Computed values

compound	case	functional	remark	result
Pca2_1 HfO₂ (001) slab in vacuum (6 cation layers)	[001] polar axis, two-sided HF adsorption, 1 per side per 26 Å² cell, sides defined by the as-cut polarization	HSE06 on r2SCAN+rVV10 geometries	not checked against measurements	energy of the uncleaved crystal above the bulk monoclinic phase (space group P21/c) 72.4 meV per cation
T-phase (P42/nmc) Hf₀.₅Zr₀.₅O₂ (110) film with 8 layers of metal ions and vacuum on both sides	indexed with a = 3.6 Å, b = 3.6 Å, c = 5.2 Å, alternating Hf/Zr layers, no adsorbates	PBEsol on r2SCAN+rVV10 geometries	not checked against measurements	energy of the uncleaved crystal above the bulk monoclinic phase (space group P21/c) 106.6 meV per cation
Pca2_1 ZrO₂ (111) slab in vacuum (3 cation layers)	polar axis ∥ c, adsorbate-free	PBEsol on r2SCAN+rVV10 geometries	not checked against measurements	energy of the uncleaved crystal above the bulk monoclinic phase (space group P21/c) 52.3 meV per cation; vacuum level difference between the polar faces (positive minus negative) -0.71 eV